| Crystal | Case | Theory | Remark | Defect formation energy [eV] |
|---|---|---|---|---|
| SiAs2 | neutral Si monovacancy (site 2 of 2) in a sheet, 48-atom cell, As-rich growth conditions | LDA | doubtful: it includes the strain energy of another functional's geometry | 2.4 |